HSE06 predicts that CaAlF6 in Fm-3m, No. 225 has a volume per atom of 17 Å^3/atom.
PBEsol+SOC gives CuHfO3 in R3c a density of states within about 0.4 eV of the Fermi energy of 0.475 states/eV per atom, a highest spin moment of any atom of 0.582 μ_B and a largest orbital moment magnitude on any atom of 0.081 μ_B.
r2SCAN+rVV10 predicts that Ag2CdGeS4 in I-4, No. 82 (remark: doubtful: it includes the strain energy of another functional's geometry) has a formation energy per atom of -0.5 eV per atom.
TPSS gives Ti3Mo2Zn in P4/mmm, No. 123 a formation energy per atom of -0.1 eV per atom.
r2SCAN predicts that BaTaNbF6 in P312, No. 149 has a CBM effective mass of 0.22 m0.
PBEsol predicts that HfZrRe4 in F-43m, No. 216 has a formation energy per atom of -0.3 eV per atom.
HSE06 predicts that VTi3C2N2 in P4/mmm, No. 123 has a calculated band-gap energy of 0.0 eV.
PBEsol+D3(BJ) gives In3GaS3Se3 in R3, No. 146 a volume per atom of 22 Å^3/atom.
r2SCAN gives Cd4HgS3Te2 in R3m, No. 160 (+2.25% shear strain between [11-20] and [1-100]) a lowest zone-centre optic mode frequency (negative when imaginary) of 19.67 cm^-1.
DD-r2SCANH predicts that Ge3H12GaN in R3m, No. 160 has a calculated band-gap energy of 7.2 eV.
LDA gives Cr4Zn in I4/m, No. 87 a calculated band-gap energy of 0.0 eV.
PET-OMat-S (machine-learned potential) gives LuMoN3 in Ama2, No. 40 a bulk elastic modulus of 137 GPa.
HSE06 gives BaScSe2 in R-3m a calculated band-gap energy of 0.0 eV.
r2SCAN predicts that FeNi3S4 in P-43m, No. 215 (remark: doubtful; without LO-TO splitting) has a highest Γ-point phonon frequency of 388 cm^-1.
PET-MAD-S 1.6 (machine-learned potential) predicts that HfTi2C2 in R-3m, No. 166 has a Voigt–Reuss–Hill shear modulus of 94.99 GPa, a VRH-averaged elastic modulus E of 238.6 GPa, an elastic constant C11 of 361.0 GPa, an elastic constant C12 of 83.45 GPa, an elastic constant C13 of 68.53 GPa and an elastic constant C33 of 308.9 GPa.
LDA predicts that CdY2O4 in Cmcm, No. 63 has a harmonic mean of the directional hole effective masses of 0.959 m0.